With optB88-vdW, we obtain for Ta substituting for Ti in δ′-Ti2N [I41/amd] (1 in 20) an average DOS within approximately ±0.4 eV of the Fermi level of 0.504 states/eV per atom. With mBEEF, we obtain for the Bi$_{Ti}$ defect (site 6 of 7) in rhombohedral C4 Hf1 N4 Ti7 [R3m] (14.3% Bi doping) (remark: doubtful) an average DOS within approximately ±0.4 eV of the Fermi level of 0.187 states/eV per atom. With r2SCAN meta-GGA, we obtain for the Ga$_{Ge}$ defect in cubic Cr3 Ge1 [Pm$\bar{3}$n] (substituted fraction x = 1/8) an average DOS within approximately ±0.4 eV of the Fermi level of 0.708 states/eV per atom. With r²SCAN+SOC, we obtain for monoclinic Al4 C5 Cl1 Ta2 Ti8 [Cm] (widely separated impurity pair) an average DOS within approximately ±0.4 eV of the Fermi level of 0.408 states/eV per atom. With r2SCAN meta-GGA, we obtain for TaNb6In [Pm-3] an average DOS within approximately ±0.4 eV of the Fermi level of 0.934 states/eV per atom. With DFT (PBEsol), we obtain for a neutral In vacancy in CaCu4In [F-43m] (24-atom cell) an average DOS within approximately ±0.4 eV of the Fermi level of 0.419 states/eV per atom. With DFT (PBEsol), we obtain for the C$_{i}^{0}$ defect in monoclinic C1 Ge6 Sn5 [Cm] (36-site supercell) an average DOS within approximately ±0.4 eV of the Fermi level of 0.145 states/eV per atom. Calculations on tetragonal P2 Pd7 Sn1 Te2 [I4/mmm] with DFT (PBEsol) yield an average DOS within approximately ±0.4 eV of the Fermi level of 0.380 states/eV per atom, a G$_{Hill}$ of 44.13 GPa, an aggregate Young's modulus Y (VRH) of 118.8 GPa, an elastic modulus C$_{11}$ of 183.5 GPa, an elastic modulus C$_{12}$ of 126.5 GPa and an elastic modulus C$_{13}$ of 84.99 GPa.